DFT results

[r2SCAN+rVV10] Bi₂GaSbTe₆ in P1, triclinic: configurational energy relative to the ordered Pm structure containing 30% unlike pairs = -17.94 meV atom⁻¹